DFT results

* TiAl3N4 (I4/mmm), Pb_Ti, dopant: Pb, 20%: HISS density of states within about 0.4 eV of the Fermi level 0.117 states/eV per atom
* CaPd3Au2 (P6/mmm), Cd_Ca, 1-in-6 replacement: r2SCAN+SOC density of states within about 0.4 eV of the Fermi level 0.546 states/eV per atom
* V4CP2N (P-3m1): HSE06 density of states within about 0.4 eV of the Fermi level 0.413 states/eV per atom
* La2Sc2BiSb (I4mm): PBEsol density of states within about 0.4 eV of the Fermi level 1.393 states/eV per atom, shear modulus (Hill average) 30.38 GPa, Young's modulus (Hill average) 78.87 GPa, elastic constant C11 96.04 GPa, elastic constant C12 52.22 GPa, elastic constant C13 42.58 GPa